Calculated properties

The band of the Ir-O stretch of O bonded to Ir and Mo (2 modes per cell) at the reacting site after the step MoO2Cl2 → MoO2Cl* + Cl* on pristine Ir(111) (A_cell = 1.0 nm²) was studied in DFT (PBEsol) (remark: such values missed their lab check in r2SCAN+rVV10; the product may have lower forms), where its intensity-weighted mean harmonic frequency equals 378 1/cm. Within r2SCAN+rVV10, the band of the O-H stretch of hydrogen-bonded OH bonded to Hf and Si (mixed with the O-H stretch of hydrogen-bonded OH bonded to Si; one mode per cell) at the reacting site after the step O-HfI3* + H2O → O-HfI2(OH)* + HI (earlier: HfI4 binds at O-H and loses I as HI) on α-cristobalite SiO2(101) slab bearing 4.9 single silanols (≡Si-OH) per square nanometer of surface (A_cell = 1.6 nm²) (remark: such values missed their lab check in r2SCAN+rVV10; the product may have lower forms) is found to have a band position (harmonic approximation) of 3520 1/cm and a harmonic wavenumber with deuterium substituted for hydrogen of 2563 1/cm. A Zn atom (bonded to 4 O; 3.42 Å from the defect) at interstitial H (charge -1; as H on metal; nearest metals In at 1.9 Å, In at 2.2 Å, Ga at 2.8 Å, Zn at 2.9 Å and In at 2.9 Å) in amorphous phase of In-Ga-Zn-O with 3:1:1 cation stoichiometry was studied in r2SCAN meta-GGA (remark: such values missed their lab check; a learned potential made the glass; usually not the lowest form at this charge), where its C_Q (e²qQ/h) of ⁶⁷Zn equals -17.5 MHz and its electric-field-gradient (EFG) asymmetry η equals 0.74. Within RPBE on rescaled r2SCAN geometries, a free-standing 3.1 nm thick (111) film of TiSi2 (Fddd) (with a the shortest axis and c the longest, 50 atomic layers, both faces Si-terminated and cut 0.28 Å above the next Si layer, 300 K, current along [1-10]) (remark: not checked against measurements; partly reconstructed from the ideal cut) is found to have a conductance per unit width in the ballistic limit of 18.0 G₀/nm, a ballistic conductance per unit cross-sectional area of 0.445 ×10¹⁵ S/m², a ratio of ballistic conductance per cross-sectional area to that of the bulk of 0.726 and a CRTA conductivity divided by the bulk value at identical τ of 0.441.